Calculated properties

Al0.67Sc0.33N:Be,O (layered hexagonal, planarity enforced, Be = 8.33% of cations, O = 8.33% of anions) (stress-free, one quasi-random Al28Sc16Be4N44O4 cell) was studied in GGA-PBEsol (remark: not checked against measurements), where its E − E_wz equals 57.6 meV per formula unit.
zinc blende AlN co-doped with 16.7% Ca and 16.7% Ti on the cation sites (stress-free, one quasi-random Al32Ca8Ti8N48 cell) was studied in GGA-PBEsol (remark: not checked against measurements), where its E − E_wz equals 72.6 meV per formula unit.
Within DFT-LDA, zinc blende AlN co-doped with 25% Zn and 25% Zr on the cation sites (stress-free, one quasi-random Al24Zn12Zr12N48 cell) (remark: not checked against measurements) is found to have an E − E_wz of 59.3 meV per formula unit.
Within DFT-LDA, Sc:GaN (layered hexagonal, held planar, 25 cat.% Sc, full dopant columns along [0001]) (stress-free, Ga36Sc12N48 cell) (remark: not checked against measurements) is found to have an E − E_wz of 262.0 meV per formula unit.
zinc blende GaN with In on 8.33% of the cation sites (stress-free, one quasi-random Ga44In4N48 cell) was studied in GGA-PBEsol (remark: not checked against measurements), where its E − E_wz equals 11.7 meV per formula unit.
Within DFT-LDA, Al0.75Sc0.25N:Hf,C (layered hexagonal, planarity enforced, Hf = 8.33% of cations, C = 8.33% of anions) (stress-free, one quasi-random Al32Sc12Hf4C4N44 cell) (remark: not checked against measurements) is found to have an E − E_wz of 57.2 meV per formula unit.
rock salt AlN with Sc on 25% of the cation sites (stress-free, one quasi-random Al36Sc12N48 cell) was studied in r2SCAN+rVV10 (remark: this method missed its lab check), where its E − E_wz equals 157.7 meV per formula unit.
Within GGA-PBEsol, (Ca, Ta) co-doped layered hexagonal GaN with 4.17% Ca and 2.08% Ta on the cation sites, layers held flat (stress-free, one quasi-random Ga45Ca2TaN48 cell) (remark: not checked against measurements) is found to have an E − E_wz of 402.6 meV per formula unit.
Within r²SCAN, (Mg, Zr)-codoped AlN in the rocksalt structure (16.7% and 16.7% of cation sites, respectively) (stress-free, one quasi-random Al32Mg8Zr8N48 cell) (remark: the same calculation in r2SCAN+rVV10 missed its lab check) is found to have an E − E_wz of 182.6 meV per formula unit.
Ga0.75Sc0.25N, layered hexagonal, buckling suppressed by constraint, Lu dopant on 16.7% of cation sites (stress-free, one quasi-random Ga28Sc12Lu8N48 cell) was studied in DFT-LDA (remark: not checked against measurements), where its E − E_wz equals 134.0 meV per formula unit.
zinc blende Al0.67Sc0.33N co-doped with 4.17% Ca and 4.17% Si on the cation sites (stress-free, one quasi-random Al28Sc16Si2Ca2N48 cell) was studied in GGA-PBEsol (remark: not checked against measurements), where its E − E_wz equals 96.2 meV per formula unit.
B1-phase AlN with Dy occupying 8.33% of cation sites (stress-free, one quasi-random Al44Dy4N48 cell) was studied in GGA-PBEsol (remark: the same calculation in r2SCAN+rVV10 missed its lab check), where its E − E_wz equals 252.9 meV per formula unit.
yttrium-doped zinc blende Al0.67Sc0.33N, 4.17 at.% on the cation sublattice (stress-free, one quasi-random Al30Sc16Y2N48 cell) was studied in HSE06 on r2SCAN+rVV10 geometries (remark: not checked against measurements), where its E − E_wz equals 126.7 meV per formula unit.
zinc blende AlN co-doped with 12.5% Mg and 12.5% Ti on the cation sites (stress-free, one quasi-random Al36Mg6Ti6N48 cell) was studied in HSE06 on r2SCAN+rVV10 geometries (remark: not checked against measurements), where its E − E_wz equals 39.9 meV per formula unit.
Within HSE06 on r2SCAN+rVV10 geometries, layered hexagonal (held flat) Al0.75Sc0.25N with Gd on 16.7% of the cation sites (stress-free, one quasi-random Al28Sc12Gd8N48 cell) (remark: not checked against measurements) is found to have an E − E_wz of 138.8 meV per formula unit.
Within r2SCAN+rVV10, ZnO, layered hexagonal, buckling suppressed by constraint, Mg dopant on 8.33% of cation sites (stress-free, one quasi-random Zn44Mg4O48 cell) (remark: not checked against measurements) is found to have an E − E_wz of 92.0 meV per formula unit.